## monoclinic SrCaLaSbO$_{6}$ in Pc, hole carriers
HSE06 + SOC results
remark: The holes are so heavy that they may hop rather than move in bands, which the calculation assumes
maximum power factor divided by relaxation time at 900 K: 16 ×10¹⁰ W/(m K² s)

## orthorhombic hafnium diphosphide (HfP$_{2}$) in Pnma, electrons in the conduction band
r2SCAN + SOC results
remark: The undoped crystal's own electrons and holes change the coefficient by 10 μV/K or more up to 10²¹ per cm³ at 300 K, up to 10²¹ at 600 K and up to 10²¹ at 900 K, and the second set's often at heavier doping and lower temperature too. Those values, of which some even have their sign reversed, hang on the overlap, and on giving electrons and holes the same relaxation time. r2SCAN can close a real gap. HSE06 gives these bands no gap
maximum power factor divided by relaxation time at room temperature: 0.53 ×10¹⁰ W/(m K² s)

## trigonal barium closo-dodecaborate (BaB$_{12}$H$_{12}$) in P31c, electrons in the conduction band
r2SCAN + SOC results
maximum power factor divided by relaxation time at room temperature: 8.0 ×10¹⁰ W/(m K² s)
maximum power factor divided by relaxation time at 600 K: 15 ×10¹⁰ W/(m K² s)
maximum power factor divided by relaxation time at 900 K: 19 ×10¹⁰ W/(m K² s)

## CaAl4Si2O10(OH)2 in Cc, holes
HSE06 + SOC results
remark: The holes are so heavy that they may hop rather than move in bands, which the calculation assumes
maximum power factor divided by relaxation time at room temperature: 5.9 ×10¹⁰ W/(m K² s)
maximum power factor divided by relaxation time at 600 K: 6.2 ×10¹⁰ W/(m K² s)
maximum power factor divided by relaxation time at 900 K: 6.4 ×10¹⁰ W/(m K² s)